DFT results

HSE06 hybrid DFT predicts that a substitutional N impurity at the O site paired with a substitutional N impurity at the O site in rutile GeO2 (lowest formation energy configuration for each q) (remark: the supercell may bias an open shell's anisotropy; its two charges lie on unlike sites or axes; not checked against measurements) has a (0/-1) charge transition level above the VBM at -1.5% hydrostatic volume change of 2.169 eV, a (0/-1) charge transition level above the VBM at +1.5% hydrostatic volume change of 2.135 eV, a defect level E(0/-1) − Ev, (001) biaxial strain of -2% of 2.198 eV, a defect level E(0/-1) − Ev, (001) biaxial strain of +2% of 2.093 eV, a (0/-1) charge transition level above the VBM at -1% strain under uniaxial stress along [100], most favorable defect orientation of 2.166 eV and a (0/-1) charge transition level above the VBM at +1% strain under uniaxial stress along [100], most favorable defect orientation of 2.152 eV. ωB97X-D3(BJ) gives gaseous Sn(C2H5)2(CH3)2 a dipole moment μ of 0.01 D.